compound; space group; theory; adsorption energy of N by RPBE [eV]
GaIr3La2(0001) slab; R-3m, #166; RPBE; -0.93